DFT results

With r2SCAN, we obtain for aluminum iridium oxide (AlIrO4) (space group I4_1md) a sizes of spin moments (with spin-orbit coupling, Ir) of 0.17 μB.

Calculations on strontium titanium iridium oxide (Sr2TiIrO6) (space group C2/m) with r2SCAN yield a sizes of spin moments (with spin-orbit coupling, Ir) of 0.04 μB and a net spin moment (with spin-orbit coupling) of 0.08 μB per formula unit.

Calculations on calcium nickel iridium oxide (Ca7NiIr2O12) (space group R32) with r2SCAN+U yield a sizes of spin moments (with spin-orbit coupling, Ir) of 0.12 μB and a net spin moment (with spin-orbit coupling) of 1.59 μB per formula unit.

With r2SCAN+U+rVV10, we obtain for PbFeBrCl4 (space group P-1) a sizes of spin moments (with spin-orbit coupling, Fe) of 3.87 μB and a sizes of spin moments (with spin-orbit coupling, Cl) of 0.14 μB.

Calculations on rubidium mercury uranium chloride (Rb2HgUCl6) (space group P2_1/m) with r2SCAN+rVV10 yield a sizes of spin moments (with spin-orbit coupling, U) of 1.75 μB and a net spin moment (with spin-orbit coupling) of 1.89 μB per formula unit.

With r2SCAN, we obtain for lithium iridium oxide (Li8IrO6) (space group R-3) a sizes of spin moments (with spin-orbit coupling, Ir) of 0.03 μB.

Calculations on strontium magnesium plutonium oxide (Sr2MgPuO6) (space group P2_1/c) with r2SCAN+U yield a sizes of spin moments (with spin-orbit coupling, Pu) of 0.04 μB and a net spin moment (with spin-orbit coupling) of 0.00 μB per formula unit.

Calculations on cesium sodium iridium chloride (CsNaIrCl6) (space group P312) with r2SCAN+rVV10 yield a sizes of spin moments (with spin-orbit coupling, Ir) of 0.11 μB.

With r2SCAN, we obtain for strontium calcium iridium oxide (SrCa3IrO6) (space group C2) a sizes of spin moments (with spin-orbit coupling, Ir) of 0.14 μB.

Calculations on cerium rhodium antimonide (CeRhSb) (space group Pnma) with r2SCAN yield a sizes of spin moments (with spin-orbit coupling, Ce) of 0.82 μB.

With r2SCAN, we obtain for silver iridium fluoride (Ag3IrF7) (space group Cm) a sizes of spin moments (with spin-orbit coupling, Ir) of 0.06 μB and a net spin moment (with spin-orbit coupling) of 0.13 μB per formula unit.

With r2SCAN, we obtain for barium iridium oxide (Ba2IrO4) (space group I4/mmm) a sizes of spin moments (with spin-orbit coupling, Ir) of 0.21 μB.